Simulation summary

Calculations on the (001) surface of MgHg2 [C2/m] (13.5 Å film) with PBEsol yield an electronic DOS in a window of about ±0.2 eV centered on the Fermi energy of 0.358 states/eV per atom. With MACE-MPA-0 (machine-learned potential), we obtain for orthorhombic Zr2ScRu3P3 [Amm2, orthorhombic] a transverse elastic wave velocity in the polycrystal of 3.458 km/s and an elastic Debye temperature θ_D of 464.4 K.